Compound & Space group & Case & Functional & Remark & Result \\
\hline
rhombohedral V2Ru3Ge2 & R3m & - & r²SCAN+SOC & doubtful: it includes the strain energy of another functional's geometry & ΔH_f -0.41 eV/atom \\
Ca5Ag & C2/m & - & r²SCAN & - & DOS within ~0.4 eV of E_F 1.006 states/eV per atom \\
monoclinic RbAg2AuSe2 & C2/m & - & MS2 & doubtful: it includes the strain energy of another functional's geometry & ΔH_f -0.38 eV/atom \\
orthorhombic CoPt2Ni & Pmm2 & - & PET-OMat-S (machine-learned potential) & - & polycrystalline shear modulus in the Voigt-Reuss-Hill approximation 78.04 GPa; modulus of elasticity (Hill average) 207.0 GPa; Poisson's ratio ν_H in the Hill approximation 0.327; speed of sound (longitudinal, polycrystalline) 4.398 km/s; transverse acoustic velocity v_T in polycrystalline form 2.232 km/s; θ_D from the mean sound velocity 313.1 K \\
orthorhombic SrZn2Al5(010) & Immm & 14.6 Å thick & r²SCAN+SOC & - & work function Φ 4.00 eV \\
rhombohedral Mg3Zr2(10-11) & R-3m & 11.0 Å thick & r²SCAN & - & DOS within ~0.2 eV of E_F 0.801 states/eV per atom \\
ordered In0.5Ga0.5Bi & - & (110) film, thickness ≈ 13 Å, indices referred to the ordered cell, P substituted for the outermost Bi & GGA-PBEsol & - & average nearest-neighbor distance ⟨d_NN⟩ 2.743 Å; geometric thickness (center to center of the outermost atoms) 10.36 Å; substituent–host NN distance in the slab 2.362 Å \\
Li2TlCl3 & - & (010) film, thickness ≈ 8 Å, indices referred to the ordered cell, Cs substituted for the outermost Tl & LDA & - & VBM depth below vacuum 5.97 eV \\